According to HSE06 on r²SCAN geometries, a Ga atom (bonded to 5 O at 1.85 to 2.01 Å) in amorphous Ga2O3 (defect-free, quenched sample 6) (remark: such values missed their lab check; a learned potential made the glass) has a ⁷¹Ga quadrupolar coupling constant C_Q of -18.7 MHz.

At the HSE level, Ca_Ga-Fe_Ga in wurtzite GaN (space group No. 186) (charge +1, spin 5/2, about Cs symmetry, nucleus: Ga with 4 N at 1.93 to 1.96 Å, 3.21 Å from the atom with the most spin, mean of 2 alike) (remark: the ground state is unsure; the isotropic part lacks core polarization) shows an A_iso(⁶⁹Ga) of 8.04 MHz and an anisotropic part (A∥ − a_iso)/2 of the ⁶⁹Ga hyperfine interaction of 1.18 MHz.

At the HSE06 ΔSCF level, an O atom (bonded to 2 Si at 1.62 to 1.64 Å and 1 In at 2.48 Å; 5.0 Å from the defect's centre; 0.5 Å into the amorphous SiO2 from the interface) at an O vacancy (charge 0; 2.9 Å into the amorphous SiO2 from the interface) in a stack of amorphous SiO2 on amorphous InGaZnO4 (model 2) (remark: atoms' shifts narrowly missed their lab check; one small model of the interface; includes a wider rearrangement of the stack; atoms move off their sites; the carrier is trapped on other atoms nearby; not converged with the cell's size) shows an O 1s CLS vs. the same atom with the defect absent of 1.79 eV.

According to binary-encounter-Bethe (BEB) theory on G0W0 levels//ωB97X-D3(BJ), gaseous Rh(OAc)3 (name: tris(acetato)rhodium) (remark: not checked against measurements) has a total cross section for ionization by electron impact at 70 eV of 29.3 Å², a total cross section for ionization by electron impact at 100 eV of 29.6 Å², a total cross section for ionization by electron impact at 200 eV of 24.8 Å², a total cross section for ionization by electron impact at 500 eV of 15.3 Å² and a total cross section for ionization by electron impact at 1000 eV of 9.44 Å².

According to PBEsol on r²SCAN geometries, vanadium diffusion via vacancies in orthorhombic Mo2C (space group No. 60) (on the Mo site, paired with a V_Mo, axes a < c < b) (remark: not checked against measurements; a structure wasn't relaxed in its final electronic state) has a solute–vacancy binding energy (positive = attractive) of -0.01 eV.

At the r²SCAN+rVV10 level, the reaction O-H* + Sn(iPr)(NMe2)3 → O-Sn(iPr)(NMe2)2* + HNMe2 (first ligand exchange) on hydroxylated α-Al2O3(0001) slab carrying 15.3 bridging OH groups per square nanometre (1.37 nm² surface cell) shows a change in slab dipole per cell along the outward normal from before to after the step, once any volatile product has left of 0.20 e Å.

According to r²SCAN+rVV10, the reaction Ga-N-H* + Ti(NMe2)4 → Ga-N-Ti(NMe2)3* + HNMe2 (next cycle's ligand exchange; following N-H* + GaMe3 → N-GaMe2* + CH4 and then N-GaMe2* + NH3 → N-GaMe(NH2)* + CH4 and then N-GaMe(NH2)* + NH3 → N-Ga(NH2)2* + CH4; the grafted Ga is bonded to one N and one NH2 of the surface) on (0001)-oriented beta-Si3N4 with surface concentrations of 6.0 NH2/nm2 and 6.0 NH/nm2 (1.50 nm² surface cell) has a slab HOMO energy vs. vacuum before reaction of -4.48 eV, an E_LUMO of the slab vs. vacuum (before the step) of -0.74 eV and a Δμ_⊥ per cell (TS minus unreacted surface, positive toward vacuum) of -0.57 e Å.

According to RPBE//rev-vdW-DF2, the reaction (CH3)2NNH2* → N(CH3)2* + NH2* on Ru(0001) precovered with 1.3 dmpd per nm² (1.59 nm² cell, dmpd: 2,4-dimethylpentadienyl) has a forward barrier E_a,fwd, referenced to the adsorbed reactant of 0.48 eV.

According to HISS, the point defect Sb_La in hexagonal La2O3 (space group No. 164) (M_tot = 1 μ_B at q = +1, M_tot = 0 μ_B at q = 0) (remark: one charge is never the lowest (negative U)) has a generalised configuration coordinate offset ΔQ between the +1 and 0 charge states of 2.76 amu^½ Å and a max. atomic displacement, +1/0 of 0.14 Å.

According to r²SCAN, O vacancy close to the Al0.25Ga0.75N(0001)/Al2O3 interface (2.7 Å into the amorphous Al2O3 from interface 1, the Ga face, (0001), of Al0.25Ga0.75N against Al2O3, total charge +2, reaction: H in the O vacancy + H on a nearby anion → the vacancy + H2) (remark: one path at one site in one model; not checked against measurements) has a forward energy barrier of 1.09 eV.

According to transition-state theory on PBEsol with r²SCAN+rVV10's prefactor, a single Hf adatom at an A step (with a square microfacet) of Cu(111) (remark: the same calculation in r2SCAN+rVV10 missed its lab check on barriers; the adatom is metastable, as it's lower once it enters or rearranges the surface) has an edge-diffusion jump rate per path along the base of the step at 25 °C of 7.3e+07 s⁻¹, an edge-diffusion jump rate per path along the base of the step at 100 °C of 5.6e+08 s⁻¹, an edge-diffusion jump rate per path along the base of the step at 250 °C of 5.7e+09 s⁻¹ and an edge-diffusion jump rate per path along the base of the step at 400 °C of 2.1e+10 s⁻¹.

At the HSE06 at r²SCAN's lattice level, Mo_In-Si_In in bixbyite In2O3 (charge +2, C1 symmetry, local vibrational mode: the 2nd highest of 4 found about its light atoms) (remark: its lab check passed, but had no case like this) shows a harmonic frequency of 767 cm^-1.

At the HSE06 + one-dimensional multiphonon theory level, the point defect V_N in c-BN (M_tot = 1 μ_B at q = 0, M_tot = 0 μ_B at q = -1) (remark: other routes probably dominate; such values missed their lab check badly, and real capture can be far faster) shows a direct multiphonon electron capture cross-section at 300 K, charge state 0 of 1.4e-17 cm², a direct multiphonon electron capture cross-section at 150 K, charge state 0 of 2e-17 cm², a direct multiphonon electron capture cross-section at 450 K, charge state 0 of 1.1e-17 cm², a C_n (300 K, direct multiphonon capture, defect charge q = 0 before capture) of 2.5e-10 cm³/s, an E_a of the electron capture cross section around 300 K, defect initially in charge state 0 of -0.02 eV and a σ_p (direct multiphonon, 300 K, q = -1) of 5.4e-23 cm².

According to HSE, interstitial Au in ferroelectric LiTaO3 (space group R3c) (remark: a lower state may be missing; spin-orbit coupling matters here, and is left out; a less sure level; less sure for a partly filled d or f shell; an unsure finite-size correction; a charge may not be stable; the host's gap is unsure; the guest may have taken a host atom's site; this method missed its lab check) has a transition level ε(4+/5+) measured from the VBM of 1.75 eV and a transition level ε(4+/5+) measured down from the CBM of 3.67 eV.

At the r²SCAN level, InSb (F-43m) with Y on 3.12% of the In sites (4.5×10²⁰ cm⁻³) (periodic array of neutral dopants, at the undoped r2SCAN+rVV10 lattice, no spin-orbit coupling) (remark: not checked against measurements) shows a doping-induced valence band edge shift (aligned at the host cores) of -0.066 eV, a spectral weight retained by the valence band edge of 96 %, an Y contribution to the valence band maximum of 2.4 %, a doping-induced conduction band edge shift (aligned at the host cores) of 0.078 eV, a band-unfolding weight of the CBM state of 91 % and an Y contribution to the conduction band minimum of 0.3 %.

At the r²SCAN level, an In atom (bonded to 6 O at 2.04 to 2.39 Å) in amorphous InGaO_x (In/Ga = 1/1) (defect-free quenched configuration #7) (remark: such values missed their lab check, which had only other elements; a learned potential made the glass) shows a ¹¹⁵In quadrupolar coupling constant C_Q of 260 MHz and an EFG asymmetry parameter η of 0.18.

According to rev-vdW-DF2, a single Re adatom on bare tetragonal W2N(001), of the β-Mo2N type (remark: the same calculation in r2SCAN+rVV10 missed its lab check on metal adatoms; functionals disagree on its spin; the surface is metastable, as it has a lower form; one such structure, met by chance) has an E_ads relative to the isolated atom, incorporated or surface-restructured configuration of -7.177 eV.

At the r²SCAN level, an O atom (bonded to 1 In and 2 Ga; 3.64 Å from the defect) at interstitial H (charge +1; as a hydroxyl; nearest metals Ga at 2.5 Å, Ga at 2.5 Å, Ga at 2.8 Å, Ga at 2.8 Å and In at 3.0 Å) in a-In–Ga–Zn–O with cation ratio In:Ga:Zn = 1:4:1 (remark: such values missed their lab check; a learned potential made the glass) shows a ¹⁷O quadrupolar coupling constant C_Q of 4.75 MHz and an EFG asymmetry parameter η of 0.17.

According to r²SCAN with half a core hole, an O atom (neighbours Zn at 1.94 Å (which has 4 O), Zn at 1.94 Å (4 O), Zn at 2.10 Å (5 O), In at 2.23 Å (6 O)) in amorphous InZnO_x (In/Zn = 1/5) (melt-quench model no. 3, without defects, 1 eV smearing, energy calibration from the experimental ZnO peak position) (remark: not checked against measurements; a learned potential made the glass) has an O K-edge XAS peak cross-section (1st of 3 peaks) of 1.21 Mb, an O K-edge absorption cross section at the 2nd of 3 peaks of 0.98 Mb and an O K-edge absorption cross section at the 3rd of 3 peaks of 0.49 Mb.

According to HSE06 ΔSCF, an O atom (bonded to 2 Si at 1.63 to 1.64 Å with an angle of 130°; 0.2 Å from the defect's centre; 3.2 Å into the amorphous Si4O5N2 from the interface) at an N vacancy (charge 0; spin moment 1 μB; 3.0 Å into the amorphous Si4O5N2 from the interface) in a stack of Si4O5N2-covered Si(001) (remark: atoms' shifts narrowly missed their lab check; one small model of the interface; the mean of any spin-split line; atoms move off their sites) has a ΔBE(O 1s) vs. the interior mean of defect-free amorphous Si4O5N2 of -0.63 eV.

According to r²SCAN, Be on In's site next to O on P's site in zinc-blende InP (space group F-43m) (charge +2, Cs symmetry, local vibrational mode: the 3rd highest of 8 found about its light atoms, an asymmetric P-Be-P stretch) has a harmonic frequency of 568 cm^-1 and a harmonic wavenumber for a supercell of 64 lattice sites with single-k-point sampling of 585 cm^-1.

According to r²SCAN molecular dynamics, the recoil ejection of Hf(NH2) from the surface of aminated m-HfO2(001) holding bridging NH2 and bridging OH at 3.8 and 3.8 per nm² respectively (outward-normal kick to the whole Hf(NH2) group incl. shared ligands, 5 Hf-O and 1 N-Hf bonds to the surface, Hf 2.15 Å below the highest atom, 1.06 nm² cell, 0 K, one trajectory, 14.65 eV recoil) (remark: may be off, as the trajectory didn't conserve energy well) has a potential energy gained by the system at time 14.8 fs of 1.90 eV, a potential energy gained by the system at time 29.8 fs of 3.79 eV, a potential energy gained by the system at time 46.3 fs of 5.71 eV, a potential energy gained by the system at time 65.8 fs of 8.00 eV, a potential energy gained by the system at time 92.8 fs of 9.90 eV and a potential energy gained by the system at time 128.8 fs of 10.28 eV.

At the r²SCAN+rVV10 level, the reaction O-H* + HfCp(NMe2)3 → O-Hf(C5H5)(NMe2)2* + HNMe2 (first ligand exchange) on hydroxylated monoclinic ZrO2(-111), with 4.5 bridging OH per nm² (1.33 nm² cell) shows a TS bond length of the new H-N bond of 1.39 Å, a TS bond length of the new Hf-O bond of 2.12 Å, a TS bond length of the scissile O-H bond of 1.13 Å, a TS bond length of the scissile Hf-N bond of 2.30 Å and a lower bound on the imaginary barrier frequency ω‡ of 636 cm^-1.

At the B3LYP-D4/C-PCM level, the second intermediate of Si–Si bond scission in SiF3–SiH2OH (Si cluster model) by aqueous HF2⁻ (3 further explicit waters, etchant at 1 mol/L, associative path; at this point: adduct) shows a d(Si–Si) for the bond to the leaving group of 2.408 Å.

According to HSE06 ΔSCF on r²SCAN geometries, the nearest metal to an H on metal at an O vacancy holding one H (charge +1) in a-In–Ga–Zn–O with cation ratio In:Ga:Zn = 2:1:2 (remark: not checked against measurements; a learned potential made the glass; without the cell's charged background, about 0.2 eV higher per unit of positive charge; some sites include a lasting rearrangement of the glass) has a ΔE_B(Ga 2p) relative to the Ga average in the defect-free film (mean of 9 sites where the atom is Ga) of 0.34 eV, a min. ΔBE(Ga 2p) (9 Ga sites, vs. mean Ga BE of the defect-free film) of 0.13 eV, a shift in Ga 2p core-electron binding energy (ΔCEBE) from the Ga average of the film without defects, maximum of 9 gallium sites of 0.51 eV, a ΔE_B(In 3d) relative to the In average in the defect-free film (mean of 4 sites where the atom is In) of 0.07 eV, a min. ΔBE(In 3d) (4 In sites, vs. mean In BE of the defect-free film) of -0.15 eV and a shift in In 3d core-electron binding energy (ΔCEBE) from the In average of the film without defects, maximum of 4 indium sites of 0.31 eV.

At the RPBE//r²SCAN+rVV10 level, the etch step Cl(g) → Cl (on its neighbour Si), with the surface's Si-Si parted (the first reaction of Cl• near the Si-Si back bond of (*Si)2(*SiH)SiCl) on mono-H-terminated Si(100)-(2×1) (one H bonded to each dimer atom) (surface unit cell of 1.18 nm²) (remark: r2SCAN+rVV10 missed its lab check on barriers; a barrierless path may exist; another bond may react more easily; its electronic state is in doubt; semilocal DFT tends to lower or remove radicals' barriers; the etchant has already bound at the start; the path was followed in a higher electronic state; the saddle covers only part of the step; the saddle may be that of another motion) shows a reverse activation barrier, E_a,rev of 0.12 eV.

At the r²SCAN ΔSCF on r²SCAN+rVV10 geometries level, a Cl atom (in Cl3Si; bonded to Si; one of 2 alike) of reacted SiHCl3 (split into Cl3Si (on Pd) and H (on Pd)) on bare Pd(111) (coverage 0.95 per nm²) (remark: its lab check passed, but had no case like this; other products may be lower) shows a Cl 2p3/2 binding energy (referenced to the Fermi level, calibrated to one measured line) of 198.26 eV.

According to ωB97X-D3(BJ), the gas-phase reaction CoCp(CO)2 + SiF(OSiH3)3 → CoF(CO)2 + Si(OSiH3)3(cyclo[CHCHCHCHCH]) (second reactant: a molecular model of a fluoride; surface modeled: silica) has a Co–C interatomic distance for the bond that reacts in the first reactant of 2.06 Å, a MBO(Co–C) for the reacting bond in the first reactant of 2.08, a Hirshfeld partial charge on the Co atom of the first reactant of 0.00 e, a d(Si–F) of the reacting bond in the second reactant of 1.58 Å, a Mayer's bond order for the reacting silicon-fluorine bond in the second-listed reactant of 1.22 and a net atomic charge of the reacting Si in reactant 2 by Hirshfeld partitioning of 0.63 e.

At the r²SCAN level, O_i in a-In-Zn-O (In:Zn = 5:1) (at a site where it sits at charge 0 as a peroxide ion, one O bonded to In at 2.19, 2.20 and 2.64 Å, the other O to In at 2.13 and 2.29 Å, E_F at the CBM, referenced to ½O2) (remark: a learned potential made the glass; not checked against measurements, and a related check on crystals missed; a single hole may be bound too weakly; one site in one model; a lower form of another sort isn't counted) shows a formation energy in charge state -1 of 0.38 eV.

At the r²SCAN on HSE06 geometries level, Zr_Si-O_i in alpha-quartz SiO2 (space group No. 154) (charge +1, spin 1/2, about C1 symmetry, nucleus: Si with 4 O at 1.59 to 1.71 Å, 2.52 Å from the atom with the most spin) shows a Voronoi spin population of the atom of 0.004 electrons.

At the RPBE//rev-vdW-DF2 level, atomic H on Si-terminated TaSi2(10-12) with 7.9 Si per nm² preadsorbed (1.53 nm² surface supercell) (remark: the same calculation in rev-vdW-DF2 missed its lab check on clean surfaces) shows a ΔE_form, H2(g) reference of 0.02 eV and a ΔΔE_ads vs. clean surface (positive = weaker binding) of 0.24 eV.

According to optB88-vdW on rev-vdW-DF2 geometries, an ordered monolayer of the carboxylic acid C5H10O2 (R-COOH → RCOO* + ½ H2, R = butyl) on Ta-terminated (0001) face of θ-TaN (molecules packed at 5.38 per nm², 2 to a cell) (remark: not checked against measurements; the uncoated surface has a lower, rebuilt form; a carboxylate has bent over, and binds through its carbon too) has an energy change per molecule on reaction of the gas with the uncoated surface (negative if energy is released) of -3.24 eV.